α-cristobalite SiO2(101) surface with 4.9 single silanol groups per nm², band of the O-H stretch of OH bonded to Si (one mode per cell) at the reacting site before the step O-SiMe3* + SiCl4 → O-SiCl3* + SiMe3Cl (earlier: SiMe3(NMe2) binds at O-H and loses NMe2 as HNMe2), 1.6 nm² surface cell | GGA-PBEsol (remark: such values missed their lab check in r2SCAN+rVV10) | ω_harm 3651 cm-1